Computed values

| formula | system | method | remark | result |
|---|---|---|---|---|
| amorphous InGaZnO_x (In/Ga/Zn molar ratio 2/3/1) | Zn atom (bonded to 4 O at 1.96 to 2.08 Å), quenched sample no. 6, free of defects | LAK on r²SCAN geometries | such values missed their lab check; a learned potential made the glass | ⁶⁷Zn NMR quadrupolar coupling parameter C_Q -19.4 MHz |
| amorphous Ga-Zn oxide (Ga:Zn = 1:2) | Zn atom (bonded to 3 O and 1 H; to 4 O without the defect; 1.89 Å from the defect) at an O vacancy holding one H (charge -1; as H on metal; the missing O was bonded to 2 Ga and 1 Zn; nearest metals Zn at 1.8 Å, Ga at 1.9 Å, Ga at 2.1 Å, Zn at 2.7 Å and Ga at 3.4 Å) | LAK on r²SCAN geometries | such values missed their lab check; a learned potential made the glass; metals trap two of the electrons, and in HSE06 such forms are almost never as stable as charge +1 | ⁶⁷Zn NMR quadrupolar coupling parameter C_Q 39.8 MHz |
| amorphous In-Zn oxide (In:Zn = 1:3) | Zn atom (bonded to 4 O at 1.90 to 2.03 Å) (the 2nd highest in coupling of 4 such), defect-free, quenched sample 5 | LAK on r²SCAN geometries | such values missed their lab check; a learned potential made the glass | ⁶⁷Zn NMR quadrupolar coupling parameter C_Q -19.1 MHz |
| amorphous InGaZnO_x (In/Ga/Zn molar ratio 10/1/1) | Zn atom (bonded to 4 O; to 5 O without the defect; 2.93 Å from the defect) at an O vacancy (charge +2; the missing O was bonded to 2 In and 1 Ga; nearest metals Ga at 1.3 Å, In at 2.4 Å, In at 2.5 Å, Zn at 2.9 Å and In at 3.3 Å) | DFT (r2SCAN) | such values missed their lab check; a learned potential made the glass; includes a lasting rearrangement of the glass | ⁶⁷Zn NMR quadrupolar coupling parameter C_Q 15.3 MHz; EFG tensor asymmetry 0.65 |
| amorphous InGaZnO_x (In/Ga/Zn molar ratio 3/1/1) | Zn atom (bonded to 3 O; to 4 O without the defect; 1.61 Å from the defect) at an O vacancy (charge 0; the missing O was bonded to 2 In and 2 Zn; nearest metals Zn at 1.6 Å, Zn at 1.8 Å, In at 1.8 Å, In at 2.5 Å and Zn at 3.7 Å) | LAK on r²SCAN geometries | such values missed their lab check; a learned potential made the glass | ⁶⁷Zn NMR quadrupolar coupling parameter C_Q 7.1 MHz |
| amorphous InGaZnO_x (In/Ga/Zn molar ratio 1/1/2) | Zn atom (bonded to 4 O; 2.67 Å from the defect) at interstitial H (charge -1; as H on metal; nearest metals Zn at 1.8 Å, Zn at 1.8 Å, Zn at 2.5 Å, Zn at 2.7 Å and In at 3.0 Å) | HSE06 on r²SCAN geometries | such values missed their lab check; a learned potential made the glass; usually not the lowest form at this charge | ⁶⁷Zn NMR quadrupolar coupling parameter C_Q -21.2 MHz |
| amorphous InGaZnO_x (In/Ga/Zn molar ratio 1/1/4) | Zn atom (bonded to 4 O at 1.87 to 2.11 Å), quenched sample no. 5, free of defects | r²SCAN with semicore states | such values missed their lab check; a learned potential made the glass | ⁶⁷Zn NMR quadrupolar coupling parameter C_Q -30.2 MHz |
| amorphous In-Zn oxide (In:Zn = 1:1) | Zn atom (bonded to 4 O; 3.16 Å from the defect) at interstitial H (charge -1; as H on metal; nearest metals In at 1.8 Å, In at 1.9 Å, Zn at 2.9 Å, Zn at 3.0 Å and Zn at 3.2 Å) | DFT (r2SCAN) | such values missed their lab check; a learned potential made the glass; usually not the lowest form at this charge; the sign means little, as η is near 1 | ⁶⁷Zn NMR quadrupolar coupling parameter C_Q -24.2 MHz; EFG tensor asymmetry 0.99 |